Calculated properties

crystal, symmetry, case, method, remark, total magnetic moment per atom [μB/atom]
CrOCl, P2/c, -, DFT (PBEsol), -, 0.00
TiFePtNi, Pmmm, -, r2SCAN+rVV10, doubtful, 0.48
FeCoB, Amm2, +3% uniaxial strain along [100], LAK, -, 1.46
NiZnVO4, Cmcm, -, PBE+U, -, 0.00
AgNdO2, I4_1/amd, -, HSE06 hybrid DFT, -, 0.75
Fe2MnNi, P2/m, -, DFT (PBE), not the ground state, 1.11
Rh6AgNi, P-6m2, -, DFT (PBEsol), -, 0.46
Mn2SnS4, Cmmm, -1.2% biaxial strain in the (001) plane, r2SCAN meta-GGA, -, 0.00
TlFeTiO4, Pnma, -, PBE+U, -, 0.00
HgMn2O4, C2/c, -, DFT (PBE), -, 0.00
Ge2TiSbTe5, P3m1, -3% uniaxial strain along [11-20], rev-vdW-DF2, -, 0.10
RbNiGeO4, Pna21, -, PBE+U, -, 0.43